DFT results

1. Sn2IrRhBa(100) (I-4m2), t_film = 8.9 Å: hybrid DFT (HSE06) density of states within about 0.2 eV of the Fermi level 0.365 states/eV per atom
2. GaPt2Mg4Si(11-20) (P-6m2), t_film = 8.6 Å: hybrid DFT (HSE06) density of states within about 0.2 eV of the Fermi level 0.258 states/eV per atom
3. Mg2Sn5 (P4/mbm), (100) surface, 10.4 Å film: hybrid DFT (HSE06) (remark: doubtful) density of states within about 0.2 eV of the Fermi level 0.394 states/eV per atom
4. RhTa4 (I4/m): DFT-LDA density of states within about 0.2 eV of the Fermi level 0.692 states/eV per atom
5. φ-In2Ag(100) (I4/mcm), t_film = 6.8 Å: DFT (PBEsol) (remark: doubtful) density of states within about 0.2 eV of the Fermi level 0.460 states/eV per atom
6. CoFeLaB2(100) (I-4m2), t_film = 5.4 Å: DFT (PBEsol) (remark: doubtful: this method may have relaxed the cell to another structure than the given one) density of states within about 0.2 eV of the Fermi level 0.949 states/eV per atom
7. Sc8C2O(110) (C2/m), t_film = 11.2 Å: hybrid DFT (HSE06) density of states within about 0.2 eV of the Fermi level 0.732 states/eV per atom
8. Mo4W5, (100)-oriented film, ca. 9 Å thick, outermost tungsten exchanged for ruthenium: BLYP density of states within about 0.2 eV of the Fermi level 0.816 states/eV per atom
9. Ti2Ge(100) (P4/nmm), t_film = 11.0 Å: r²SCAN+SOC density of states within about 0.2 eV of the Fermi level 1.199 states/eV per atom
10. CdPd(110) (P4/mmm), t_film = 10.6 Å: r²SCAN+rVV10 density of states within about 0.2 eV of the Fermi level 0.329 states/eV per atom
11. Mo3Ti(010) (P21/m), t_film = 6.6 Å: DFT (r2SCAN) density of states within about 0.2 eV of the Fermi level 0.967 states/eV per atom
12. α-PtTi(110), t_film = 8.2 Å: DFT (r2SCAN) density of states within about 0.2 eV of the Fermi level 0.743 states/eV per atom